First-principles data

[HISS] gallium vacancy in the vicinity of the interface between a pseudomorphic In0.5Ga0.5As layer and InP(001), 2.3 Å into the In0.5Ga0.5As from interface 1, at a site bonded to 4 As (remark: one site in one model; shallow levels aren't counted; the defect moves or rebonds away from this site): stable charge with the Fermi level at the VBM of In0.5Ga0.5As = 3 e, stable charge with the Fermi level at the CBM of In0.5Ga0.5As = -3 e
[DFT-HSE06] As_Ga near the Al2O3/cation-terminated In0.5Ga0.5As(001) interface, 6.5 Å into the In0.5Ga0.5As from interface 1, the upper cation-terminated (001) face of In0.5Ga0.5As against Al2O3, at a site bonded to 4 As (remark: one site in one model; shallow levels aren't counted): stable charge with the Fermi level at the VBM of In0.5Ga0.5As = 1 e, stable charge with the Fermi level at the CBM of In0.5Ga0.5As = 0.00 e